Computed values

We ran r²SCAN+D3(BJ) on C7Br5N (Pc, #7) (remark: doubtful) and found that its harmonic average of the effective mass of holes over crystal directions is 2.050 mₑ.
When C2H2Cl4 (P21/c, #14) is calculated with EV93 (remark: doubtful), the harmonic average of the effective mass of holes over crystal directions is 4.689 mₑ.
When halite (table salt) (under biaxial strain of +0.75% in the (110) plane) is calculated with LDA, the harmonic average of the effective mass of holes over crystal directions is 1.234 mₑ, the strain energy is 0.440 meV per atom and the average in-plane stress (tensile positive) is 0.447 GPa.
We ran GLLB-SC on Zr2N2O (I4/mmm, #139) (under biaxial strain of +3% in the (100) plane) (remark: doubtful) and found that its harmonic average of the effective mass of holes over crystal directions is 0.683 mₑ.
We ran LDA on CH3N3O2Se (P-1, #2) (remark: doubtful) and found that its harmonic average of the effective mass of holes over crystal directions is 4.344 mₑ.
We ran rev-vdW-DF2 on Bi6S2Te7 (C2/m, #12) (remark: doubtful: the gap is so narrow that the bands may be inverted) and found that its harmonic average of the effective mass of holes over crystal directions is 0.199 mₑ.
We ran vdW-DF-C09 on SnGeSTe (Pm, #6) (-3% [010] uniaxial strain) (remark: doubtful: the gap is so narrow that the bands may be inverted) and found that its harmonic average of the effective mass of holes over crystal directions is 0.312 mₑ.
We ran PBEsol on Al2YLaO6 (P-3m1, #164) and found that its harmonic average of the effective mass of holes over crystal directions is 1.673 mₑ and its median optical transition energy E_med is 9.578 eV.
We ran PBEsol on HfSi2O6 (C222, #21) (remark: doubtful) and found that its harmonic average of the effective mass of holes over crystal directions is 1.982 mₑ.
We ran MS0 on AlCdAgTe3 (Cm, #8) (under biaxial strain of +1.6% in the (001) plane) (remark: doubtful) and found that its harmonic average of the effective mass of holes over crystal directions is 0.250 mₑ.
We ran PBEsol on SrCaSn2O6 (P4/mmm) (remark: doubtful) and found that its harmonic average of the effective mass of holes over crystal directions is 0.987 mₑ.
When Hf2CaSrO6 (P4/mmm, #123) is calculated with PBEsol (remark: doubtful), the harmonic average of the effective mass of holes over crystal directions is 1.255 mₑ.
We ran PBEsol on Al5In3PAs7 (Pm, #6) and found that its harmonic average of the effective mass of holes over crystal directions is 0.177 mₑ and its median optical transition energy E_med is 3.977 eV.
We ran r²SCAN+D3(BJ) on Li2RbCsBr4 (Imm2, #44) ([100]–[010] shear strain: +1.2%) (remark: doubtful) and found that its harmonic average of the effective mass of holes over crystal directions is 1.320 mₑ.
When GaYO3 (Pm-3m, #221) is calculated with PBEsol, the harmonic average of the effective mass of holes over crystal directions is 0.786 mₑ, the isotropic shear modulus μ (Hill approximation) is 107.5 GPa, the Young's modulus E in the Hill approximation is 273.7 GPa, the elastic stiffness constant C11 is 362.2 GPa and the elastic stiffness constant C12 is 119.9 GPa.
We ran PBEsol on In2ScBN4 (R3m, #160) and found that its harmonic average of the effective mass of holes over crystal directions is 0.576 mₑ.